Calculated properties

formula & symmetry & method & remark & InGa3O6–InAl3O6 mixing energy (Cm endmembers as reference) [meV atom⁻¹] \\
\hline
Al2GaInO6 & Cm, #8 & PBE+D3(BJ) & doubtful: it includes the strain energy of another functional's geometry & 3.067 \\